Task: estimate the r2SCAN+rVV10 result for Rh on the B site in h-BN (remark: this charge state isn't settled).
Answer: closest rhodium–nitrogen distance, charge state -2 1.99 Å and off-center distance of the Rh dopant, charge state -2 1.27 Å